Calculated properties

Calculations on CsCl-type CoSi (-1.6% uniaxial strain along [001]) with DFT (r2SCAN) (remark: doubtful: the average over energy may be far from the value at the Fermi level itself, and can even change the other way) yield a density of states within about 0.2 eV of the Fermi energy of 0.543 states/eV per atom.